First-principles data

When the (101) facet of tetragonal BaNi₂As₂ (11.5-Å-thick slab) is calculated with PET-OMat-S (machine-learned potential), the surface energy per unit area is 0.5 J/m². We ran PBE+D3(BJ) on the (11-20) surface of InAl4P5 (R3m) (3.9 Å film) (remark: doubtful: it includes the strain energy of another functional's geometry) and found that its surface energy per unit area is 0.9 J/m². When the (100) facet of ordered In₀.₅Ga₀.₅N (Pmn2₁, #31) (10.2-Å-thick slab) is calculated with PBE+D3(BJ) (remark: doubtful: it includes the strain energy of another functional's geometry), the surface energy per unit area is 1.5 J/m². When the (11-20) surface of LiGaSe2 (R3m) (8.1 Å film) is calculated with PBEsol (remark: doubtful: it includes the strain energy of another functional's geometry), the surface energy per unit area is 0.3 J/m². We ran PET-OMat-S (machine-learned potential) on the (001) facet of arsenopyrite (FeAsS) (7.9-Å-thick slab) and found that its surface energy per unit area is 1.0 J/m². We ran MACE-MPA-0 (machine-learned potential) on the (11-20) facet of Ti₂PtNiGe₂ (R3m, #160) (8.1-Å-thick slab) and found that its surface energy per unit area is 1.7 J/m². We ran LDA on the (010) facet of AlNbO₄ (Pnc2, #30) (6.9-Å-thick slab) (remark: doubtful: it includes the strain energy of another functional's geometry) and found that its surface energy per unit area is 2.2 J/m². When the (001) facet of rock-salt CaO (Fm-3m, #225) (14.3-Å-thick slab) is calculated with PBEsol, the surface energy per unit area is 0.7 J/m². In the lab, CaO (Fm-3m) shows a mean surface energy of 1.31 J/m² (heat of solution). We ran PBEsol on the (111) surface of MoIr3 (Pm-3m) (8.9 Å film) and found that its surface energy per unit area is 2.6 J/m². We ran r²SCAN+D3(BJ)-ATM on the (010) facet of Al₂Cu (Cmcm, #63) (11.7-Å-thick slab) and found that its surface energy per unit area is 1.5 J/m². When the (11-20) facet of InGaZnO₄ (R3m, #160) (5.0-Å-thick slab) is calculated with PBE (remark: doubtful: it includes the strain energy of another functional's geometry), the surface energy per unit area is 1.1 J/m². We ran SevenNet-0 (machine-learned potential) on the (001) surface of orthorhombic TiNiSi (Pnma) (7.0 Å film) and found that its surface energy per unit area is 2.1 J/m². We ran rSCAN on the (100) facet of orthorhombic NiGe (Pnma, #62) (7.9-Å-thick slab) (remark: doubtful: it includes the strain energy of another functional's geometry) and found that its surface energy per unit area is 1.9 J/m². When the (010) surface of PtNiSi2 (Pmc21) (17.6 Å film) is calculated with PET-OMat-S (machine-learned potential), the surface energy per unit area is 1.8 J/m². When the (100) facet of GeSe₂ (Fdd2, #43) (12.8-Å-thick slab) is calculated with PBE, the surface energy per unit area is 0.3 J/m². We ran PBE on the (10-10) facet of RbC₈ (P6/mmm, #191) (17.1-Å-thick slab) (remark: doubtful: it includes the strain energy of another functional's geometry) and found that its surface energy per unit area is 2.5 J/m². We ran PBEsol on the (001) surface of Sc2AlN3 (Immm) (9.2 Å film) and found that its surface energy per unit area is 2.8 J/m². When the (11-20) surface of InGaAlN3 (P3m1) (6.5 Å film) is calculated with PBEsol, the surface energy per unit area is 1.6 J/m². We ran LDA on the (010) facet of TiMoSi₂ (P-6m2, #187) (7.3-Å-thick slab) (remark: doubtful: it includes the strain energy of another functional's geometry) and found that its surface energy per unit area is 2.4 J/m². We ran r²SCAN+SOC on the (11-20) facet of ZnSiBi₂ (R3m, #160) (9.0-Å-thick slab) (remark: doubtful: it includes the strain energy of another functional's geometry) and found that its surface energy per unit area is 0.4 J/m². When the (001) facet of aragonite-type PbCO₃ (8.6-Å-thick slab) is calculated with PET-MAD-S 1.6 (machine-learned potential), the surface energy per unit area is 0.3 J/m². When the (100) facet of LaSbTe (P4/nmm, #129) (8.8-Å-thick slab) is calculated with MACE-MPA-0 (machine-learned potential), the surface energy per unit area is 0.6 J/m². When the (010) facet of TaNbO₅ (P2₁/m, #11) (3.9-Å-thick slab) is calculated with PBE, the surface energy per unit area is 0.5 J/m². We ran PBEsol on the (001) surface of high-temperature clinoenstatite (MgSiO3) (C2/c) (9.8 Å film) and found that its surface energy per unit area is 1.1 J/m².